{"formula": "magnesium scandium tungsten oxide (Mg2ScWO6)", "sg": "R3", "case": "calcium on the magnesium site (site 2 of 2), on 1 of 8 sublattice sites", "xc": "PBEsol", "substitution energy E_sub [eV]": -0.56}
{"formula": "Mn5Si3-type Y5Si3", "case": "zirconium on the yttrium site (8-fold site), on 1 of 20 sublattice sites", "xc": "WC", "remark": "doubtful: it includes the strain energy of another functional's geometry", "substitution energy E_sub [eV]": 0.15}